compound; symmetry; case; functional; remark; isotropic ²⁷Al hyperfine coupling a [MHz]; axial ²⁷Al hyperfine coupling b (A∥ = a + 2b) [MHz]
alpha-Al2O3; R-3c; C on Al's site next to N on O's site, charge +1, spin 1/2, about C1 symmetry, nucleus: Al with 5 O at 1.76 to 2.06 Å and 1 N at 2.13 Å, 2.13 Å from the atom with the most spin; HSE; "this charge is never the stable one; the isotropic part lacks core polarization"; -10.6; 0.56
w-AlN; -; Al vacancy (V_Al), charge -2, spin 1/2, about Cs symmetry, nucleus: Al with 4 N at 1.88 to 1.90 Å, 4.62 Å from the atom with the most spin, mean of 2 alike; r2SCAN on HSE06 geometries; the isotropic part lacks core polarization; 0.99; 1.14